Simulation summary

Task: estimate the r2SCAN ΔSCF result for a zirconium substitutional on gallium in GaN (charge +1, atom: N with 4 Ga at 1.96 to 1.99 Å, 3.1 Å from the defect) (remark: such values missed their lab check).
Answer: N 1s core-electron binding energy shift (ΔCEBE) relative to the pristine lattice 0.51 eV, initial-state component of the nitrogen 1s XPS chemical shift, referenced to the defect-free host 0.58 eV and final-state relaxation contribution to the N 1s BE shift from the perfect-lattice value -0.07 eV

Q: What does PBEsol ΔSCF on r2SCAN geometries give for Al on Si's site in Si2N2O (space group Cmc21) (charge -1, atom: N with 2 Si at 1.68 Å and 1 Al at 1.83 Å, 1.8 Å from the defect) (remark: such values missed their lab check)?
A: The N 1s core-electron binding energy shift (ΔCEBE) relative to the pristine lattice is -1.53 eV.

Task: estimate the HSE06 ΔSCF result for an N atom (bonded to 1 H at 1.02 Å, 1 Al at 1.92 Å and 2 Ga at 1.94 to 1.97 Å; 3.5 Å from the defect's centre; 0.8 Å into the Al0.25Ga0.75N from the interface at the N face (000-1) of Al0.25Ga0.75N) at an N vacancy (charge +3; 2.3 Å into the amorphous Si3N4 from the interface at the N face (000-1) of Al0.25Ga0.75N) in a stack of Si3N4 on the polar faces of Al0.25Ga0.75N (remark: atoms' shifts narrowly missed their lab check; one small model of the interface; includes a wider rearrangement of the stack).
Answer: N 1s core-level shift relative to the same atom in the defect-free structure 0.78 eV

Q: What does r2SCAN ΔSCF on HSE06 geometries give for an N atom (bonded to 1 Al at 1.86 Å and 3 Ga at 1.92 to 1.96 Å; 1.1 Å into the GaN from the interface at the N face (000-1) of GaN) in a stack of GaN(0001)–Al$_{2}$SiO$_{5}$ interface structure (remark: atoms' shifts narrowly missed their lab check; one small model of the interface)?
A: The N 1s binding energy shift relative to the average inside the GaN layer is -0.21 eV.

Q: What does PBEsol ΔSCF on r2SCAN+rVV10 geometries give for an N atom (in C3H10N, which has no bond to the surface; bonded to 2 H and 2 C; donating 2 H bonds to O) of reacted HNEtMe (turned into C3H10N (with H from the slab, with no bond to the surface)) on (101) surface of α-cristobalite SiO$_{2}$ with a single-silanol density of 4.9 nm⁻² (adsorbate coverage of 0.61 per nm²) (remark: not checked against measurements; other products may be lower)?
A: The core-level N 1s binding-energy shift (relative to N bonded to H and 2 C in gaseous HNEtMe) is 2.10 eV.

Task: estimate the HSE06 ΔSCF on r2SCAN+rVV10 geometries result for an N atom (bonded to 2 C and Hf; accepting an H bond from O) of intact adsorbed Hf(NMe2)4 on am-HfO$_{2}$ with a surface OH concentration of 6.7 per nm² (adsorbate coverage of 0.84 per nm²) (remark: not checked against measurements; one small patch, and a learned potential made the glass; at best metastable, as a reacted form is lower; a bond of the surface opens).
Answer: N 1s binding energy minus that of N bonded to 2 C and one Hf in Hf(NMe2)4 gas -0.24 eV

Task: estimate the r2SCAN ΔSCF on r2SCAN+rVV10 geometries result for an N atom (in C2H6N; bonded to 2 C, and to Al of the surface) of reacted SiMe2(NMe2)2 (split into C4H12NSi (on Al and N) and C2H6N (on Al)) on clean AlN(10-10) surface (adsorbate coverage of 1.08 per nm²) (remark: not checked against measurements; other products may be lower).
Answer: N 1s binding energy shift relative to N bonded to 2 C and one Si in gas-phase SiMe2(NMe2)2 -1.23 eV, initial-state shift ΔE$_{init}$(N 1s) relative to N bonded to 2 C and Si in a free SiMe2(NMe2)2 molecule 0.04 eV and core-hole screening component of the N 1s XPS chemical shift (relative to N with 2 C and one Si as bonded neighbors in SiMe2(NMe2)2 vapor) -1.27 eV

Q: What does r2SCAN ΔSCF on r2SCAN+rVV10 geometries give for an N atom (bonded to N and O, and to 2 Mo of the surface) of intact adsorbed N2O on bare Mo(110) slab (adsorbate coverage of 0.89 per nm²) (remark: not checked against measurements; at best metastable, as a reacted form is lower)?
A: The core-level N 1s binding-energy shift (relative to N bonded to N and O in gaseous N2O, after adding the adsorbate-free surface's work function) is -8.14 eV, the initial-state part of the N 1s shift (relative to N bonded to N and O in gaseous N2O, after adding the adsorbate-free surface's work function) is -2.44 eV and the final-state (screening) part of the N 1s shift (relative to N bonded to N and O in gaseous N2O, after adding the adsorbate-free surface's work function) is -5.70 eV.

Q: What does HSE06 ΔSCF on r2SCAN geometries give for a phosphorus substitutional on silicon in β-Si$_{3}$N$_{4}$ (space group P6$_{3}$/m) (charge -1, atom: N with 2 Si at 1.74 Å and 1 P at 1.77 Å, 1.7 Å from the defect) (remark: such values missed their lab check)?
A: The N 1s XPS chemical shift vs. the equivalent site in the defect-free crystal is -0.53 eV and the N 1s BE shift referenced to the mean over N sites in the pristine host is -0.43 eV.

Task: estimate the r2SCAN ΔSCF on r2SCAN+rVV10 geometries result for an N atom (bonded to 2 C and Si, and to Al of the surface) of intact adsorbed SiMe3(NMe2) on a-Al$_{2}$O$_{3}$ with F coverage of 7.2 nm⁻² (adsorbate coverage of 0.90 per nm²) (remark: not checked against measurements; one small patch, and a learned potential made the glass; the surface is metastable, as it has a lower form; a bond of the surface opens).
Answer: binding-energy offset of the N 1s XPS peak from that of N bonded to 2 C and one Si in gas-phase N-(trimethylsilyl)dimethylamine 2.39 eV, initial-state N 1s binding-energy shift vs. N bound to 2 C and Si in gas-phase (dimethylamino)trimethylsilane (DMATMS) 3.40 eV and electronic relaxation component of the N 1s core-electron binding energy (CEBE) shift from N coordinated by 2 C and one Si in gas-phase N,N-dimethyltrimethylsilylamine -1.01 eV

Task: estimate the RPBE ΔSCF on r2SCAN+rVV10 geometries result for an N atom (bonded to 2 C and Ti, and to Al of the surface; one of 2 alike) of intact adsorbed Ti(NMe2)4 on clean NiAl(110) surface (adsorbate coverage of 1.08 per nm²) (remark: not checked against measurements).
Answer: N 1s core-level shift (CLS) from N bonded to 2 C and one Ti in an isolated TDMAT molecule, referred to the vacuum level by adding the adsorbate-free slab's work function 0.11 eV

Task: estimate the PBEsol ΔSCF on r2SCAN+rVV10 geometries result for an N atom (in C6H18HfN3; bonded to 2 C and Hf; accepting an H bond from O; one of 3 alike) of the adsorbed product of the step O-H* + Hf(NMe2)4 → O-Hf(NMe2)3* + HNMe2 on hexagonal La$_{2}$O$_{3}$(0001) hydroxylated to 10.0 OH groups/nm² (adsorbate coverage of 0.83 per nm²) (remark: not checked against measurements; one of several forms of this termination; the surface is metastable, as it has a lower form; the product may have lower forms; a little less sure, as it converged slowly).
Answer: N 1s binding energy minus that of N bonded to 2 C and one Hf in Hf(NMe2)4 gas -2.02 eV